Simulation summary

SrZn₃Ga (I4mm, no. 107) by PET-OMAD-S (machine-learned potential) => C44 33.20 GPa, Voigt-Reuss-Hill Poisson ratio ν_VRH 0.269, longitudinal wave velocity of the polycrystalline aggregate 3.964 km/s, polycrystalline transverse sound velocity 2.229 km/s, Debye characteristic temperature from elastic data 274.0 K
CaLi (Pm-3m) by LDA => C44 13.09 GPa, Voigt-Reuss-Hill Poisson ratio ν_VRH 0.270, longitudinal wave velocity of the polycrystalline aggregate 4.837 km/s, polycrystalline transverse sound velocity 2.717 km/s, Debye characteristic temperature from elastic data 293.6 K
In₄Te₂SeS (R3m, no. 160) by PET-OMAD-S+D3(BJ) (machine-learned potential) => C44 14.89 GPa, Voigt-Reuss-Hill Poisson ratio ν_VRH 0.290
Mg3BN3 (P4/mmm) by SevenNet-l3i5 (machine-learned potential) => C44 31.79 GPa, Voigt-Reuss-Hill Poisson ratio ν_VRH 0.301, longitudinal wave velocity of the polycrystalline aggregate 8.036 km/s, polycrystalline transverse sound velocity 4.286 km/s, Debye characteristic temperature from elastic data 642.9 K
YZrGe (I4/mmm, no. 139) by PET-MAD-S 1.6 (machine-learned potential) => C44 58.55 GPa, Voigt-Reuss-Hill Poisson ratio ν_VRH 0.242, longitudinal wave velocity of the polycrystalline aggregate 4.817 km/s, polycrystalline transverse sound velocity 2.809 km/s, Debye characteristic temperature from elastic data 324.5 K
U₂Cu₂In (P4/mbm, no. 127) by PBEsol (remark: not the ground state) => C44 53.85 GPa
HgCd₂S₂Se (P3m1, no. 156) by MACE-MPA-0 (machine-learned potential) => C44 11.25 GPa, Voigt-Reuss-Hill Poisson ratio ν_VRH 0.371, longitudinal wave velocity of the polycrystalline aggregate 3.335 km/s, polycrystalline transverse sound velocity 1.508 km/s, Debye characteristic temperature from elastic data 167.1 K
Mg₄ScAlO₇ (P6₃/mmc, no. 194) by rigid-ion Morse (force field) => C44 41.07 GPa, Voigt-Reuss-Hill Poisson ratio ν_VRH 0.356, longitudinal wave velocity of the polycrystalline aggregate 8.287 km/s, polycrystalline transverse sound velocity 3.916 km/s, Debye characteristic temperature from elastic data 583.6 K
Ga₂Al₂P₃Sb (R3m, no. 160) by GFN1-xTB (tight binding) => C44 27.17 GPa, Voigt-Reuss-Hill Poisson ratio ν_VRH 0.322, Vickers hardness (empirical model) 4.199 GPa, longitudinal wave velocity of the polycrystalline aggregate 5.361 km/s, polycrystalline transverse sound velocity 2.747 km/s, Debye characteristic temperature from elastic data 322.2 K
TaPt₆Ga (P4/mmm, no. 123) by PET-OMat-S (machine-learned potential) => C44 86.41 GPa, Voigt-Reuss-Hill Poisson ratio ν_VRH 0.342, longitudinal wave velocity of the polycrystalline aggregate 4.192 km/s, polycrystalline transverse sound velocity 2.053 km/s, Debye characteristic temperature from elastic data 274.2 K
Fe₅Ga₂Si (I4/mmm, no. 139) by SevenNet-0 (machine-learned potential) => C44 94.09 GPa, Voigt-Reuss-Hill Poisson ratio ν_VRH 0.357, longitudinal wave velocity of the polycrystalline aggregate 5.423 km/s, polycrystalline transverse sound velocity 2.554 km/s, Debye characteristic temperature from elastic data 376.8 K
Sn3PtS8 (P-3m1) by PET-MAD-S 1.6+D3(BJ) (machine-learned potential) => C44 12.77 GPa, Voigt-Reuss-Hill Poisson ratio ν_VRH 0.254